Simulation summary

AgF6GaK2 (Fm-3m) by PBE+D3(BJ) -> theoretical E_g (direct) 2.142 eV
O6PbSrTi2 (I4mm) by mBJ (remark: doubtful) -> CBM effective mass 0.88 m₀
wurtzite BP (P6_3mc) by PBEsol -> volumetric mass density 3.003 g/cc, mean nearest-neighbor separation 1.952 Å, length of lattice vector a 3.180 Å, lattice parameter c 5.275 Å, average distance from the B site to its 4 nearest neighbors 1.958 Å; vs measured: BP (sphalerite, F-43m): density = 2.9 g/cm³ (low-temperature form)
rhombohedral LiNbO3 (R3c), at 6 GPa by HSE06@PBE -> theoretical energy gap 5.52 eV; vs measured: LiNbO3 (R3c) at ambient pressure: optical gap = 3.78 eV (single crystal, indirect, non-reduced crystal, optical absorption)
As2GaIn (P3m1) by PBEsol -> length of lattice vector a 4.147 Å, lattice parameter c 6.851 Å, volumetric mass density 5.441 g/cc, mean nearest-neighbor separation 2.509 Å, minimum first-shell coordination distance d_min of In 2.586 Å, distance from indium to the furthest atom in its first coordination sphere 2.634 Å
Co3Ge2PdSi2 (Pm) by PBE -> average distance from the Co site to its 10 nearest neighbors 2.563 Å
WC-type NV (P-6m2) by WC (remark: doubtful: it includes the strain energy of another functional's geometry) -> formation energy per atom -1.30 eV per atom; vs measured: NV (Fm-3m): formation enthalpy = -52 kcal/mol, or -1.13 eV/atom (298 K)
AlCr2Se6V (R3) by rSCAN (remark: doubtful: it includes the strain energy of another functional's geometry) -> formation energy per atom -0.88 eV per atom
CdSe2Zn (P3m1), +3.6% biaxial strain in the (0001) plane by PBE -> CBM effective mass 0.07 m₀
MnCoV2O6 (R3) by PBE+U -> volume 10.7 Å³ per atom
PtTe2, sheet, +2.25% uniaxial strain along a shortest lattice vector by r²SCAN -> orientationally averaged effective hole mass (harmonic average) 0.460 m₀, energy difference ΔE with respect to the unstrained lattice 4.509 meV/atom, in-plane uniaxial stress (+ tensile, − compressive) 1.521 N/m
Ag2O2Pd (Immm), +2.25% shear strain between [010] and [001] by PBEsol -> mean nearest-neighbor separation 2.125 Å, minimum first-shell coordination distance d_min of Ag 2.246 Å, distance from silver to the furthest atom in its first coordination sphere 2.254 Å